Calculated properties

We ran r²SCAN+rVV10 on BaAgSn2Se6 (barium silver tin selenide) (C2/c, No. 15) and found that its formation energy is -0.70 eV/atom.
We ran r2SCAN on La4CoAg3 intermetallic (P4/mmm, No. 123) and found that its plasma frequency is 3.69 eV, its rms Fermi velocity is 3.94 ×10⁵ m/s, its resistivity times mean free path is 15.6 ×10⁻¹⁶ Ω m², its lowest plasma frequency is 2.73 eV, its highest plasma frequency is 4.08 eV and its resistivity times mean free path along best axis is 13.1 ×10⁻¹⁶ Ω m².
When CaPd6Bi (P4/mmm) is calculated with r2SCAN, the states at the Fermi level per eV per atom of its element (Ca 3d) is 0.089, the states at the Fermi level per eV per atom of its element (Pd 4d) is 0.15, the states at the Fermi level per eV per atom of its element (Bi 6s) is 0.018 and the states at the Fermi level per eV per atom of its element (Bi 6p) is 0.30.
We ran r²SCAN+rVV10 on C10H12MnN2O6 (C2/c, No. 15) and found that its field gradient Vzz (N) is -6.53 ×10²¹ V/m², its field gradient's asymmetry (N) is 0.31, its quadrupole coupling size (N) is 3.23 MHz, its highest NQR line (N) is 2.68 MHz, its field gradient Vzz (Mn) is -1.25 ×10²¹ V/m² and its field gradient's asymmetry (Mn) is 0.05.
When C4H12GaNO (P2_1/c, No. 14) is calculated with r²SCAN+rVV10, the electron mass (along b) is 0.58 m_e, the electron mass (at 17° from the normal to the ab plane) is 0.71 m_e and the electron mass (at 17° from a) is 1.3 m_e.
When Co4NiIr3 (C2/m) is calculated with r2SCAN, the mean Bader basin volume (Co) is 9.9 Å³, the mean Bader basin volume (Ni) is 10.6 Å³ and the mean Bader basin volume (Ir) is 16.4 Å³.
In experiments on AgTe (Pnma), the density is 7.61 g/cm³ (empressite, calculated from cell, X-ray). We ran r²SCAN+rVV10 on empressite (AgTe) and found that its density is 7.55 g/cm³.
We ran r²SCAN+U on MnO(SO4) (Pnma) and found that its nearest neighbours (S–O) is 1.47 Å and its nearest neighbours (Mn–O) is 1.77 Å.